Compound & Method & Remark & Transition-state energy relative to the adsorbed reactant [eV] \\
\hline
CH$_3$CHCH* dissociation to CH$_3$CCH* + H* over the hexagonal MoSi$_2$(10-11) surface with Si termination & rev-vdW-DF2 & this method missed its lab check & 0.72 \\